HISS predicts that CoIr3 (space group I4/mmm) (on the lattice of CoPt3) has a density of states within about 0.2 eV of the Fermi level of 0.419 states/eV per atom, a spin polarisation near the Fermi level of 0.35 % and a largest spin moment on one atom of 2.516 μB.
mBEEF gives V2Sn (space group I4/mmm) (+1.5% biaxial strain in the (001) plane) a density of states within about 0.2 eV of the Fermi level of 0.602 states/eV per atom, a mean Fermi velocity of 3.206 10⁵ m/s, an energy relative to the unstrained cell of 3.880 meV/atom and a mean in-plane stress, positive in tension of 3.065 GPa.
DFT-LDA gives Ru5Mo3 (space group P4/mmm) (remark: doubtful) a density of states within about 0.2 eV of the Fermi level of 1.134 states/eV per atom.
r2SCAN meta-GGA predicts that Co4AgRu5 (space group P4/mmm) (-2% uniaxial strain along [100]) has a density of states within about 0.2 eV of the Fermi level of 1.142 states/eV per atom and a spin polarisation near the Fermi level of -6.98 %.
HSEsol predicts that Fe5Al3 (space group Im-3m) (+1% biaxial strain in the (001) plane) has a density of states within about 0.2 eV of the Fermi level of 0.242 states/eV per atom, a spin polarisation near the Fermi level of -3.58 % and a largest spin moment on one atom of 3.007 μB.
GGA-PBEsol gives Fe6SnGe (space group P4/mmm) a density of states within about 0.2 eV of the Fermi level of 0.841 states/eV per atom, a spin polarisation near the Fermi level of -65.71 % and a largest spin moment on one atom of 2.219 μB.
r2SCAN+rVV10 predicts that Ca8Co (space group Fm-3m) (+1.5% uniaxial strain along [110], other dimensions held) (remark: doubtful) has a density of states within about 0.2 eV of the Fermi level of 0.755 states/eV per atom.
rev-vdW-DF2 gives HfTi2S4Se2 (space group P-3m1) a density of states within about 0.2 eV of the Fermi level of 0.201 states/eV per atom.
HSE06 hybrid DFT gives B2 IrAl (space group Pm-3m) (+1.5% biaxial strain in the (111) plane, other dimensions held) a density of states within about 0.2 eV of the Fermi level of 0.164 states/eV per atom, an energy relative to the unstrained cell of 11.24 meV/atom and a mean in-plane stress, positive in tension of 8.369 GPa.
GGA-PBEsol gives TaTcIrGa (space group P42/mmc) (on the lattice of TaTcIrAl) a density of states within about 0.2 eV of the Fermi level of 0.146 states/eV per atom.
r2SCAN meta-GGA gives CaReSb2 (space group P4/nmm) a density of states within about 0.2 eV of the Fermi level of 0.577 states/eV per atom.
WC gives Ru7Co (space group Fm-3m) a density of states within about 0.2 eV of the Fermi level of 1.071 states/eV per atom.